Calculated properties

LaSnI5 in Cmcm / r2SCAN+rVV10 / electron effective mass: 0.33 m_0